Simulation summary

Compound, Case, Method, Result
NH3 adsorbed on bare Ni(111), "coverage 1.20 per nm², intact", vdW-DF2, "shortest interfacial N-Ni bond, adsorbate N to substrate Ni 2.10 Å"
SiClN(CH3)2 adsorbed on Ni-terminated δ-Ni2Si(100) (axes b < a < c), -, rev-vdW-DF2, nearest-neighbour N_ads–Ni_surf distance 2.03 Å; nearest-neighbour Si_ads–Ni_surf distance 2.19 Å; carbon–nitrogen bond length in the adsorbate 1.48 Å; nitrogen–silicon bond length in the adsorbate 1.81 Å; silicon–chlorine bond length in the adsorbate 2.11 Å